Simulation summary

monoclinic Ge<sub>2</sub>SSe<sub>3</sub> (C2, no. 5) (-0.8% uniaxial strain along [001]) was studied in DFT-r2SCAN, where its volume equals 27.1 Å³/atom.
Within WC, tetragonal B<sub>2</sub>NAs (P-4m2, no. 115) (-1.5% uniaxial strain along [001]) is found to have a calculated band gap of 0.00 eV.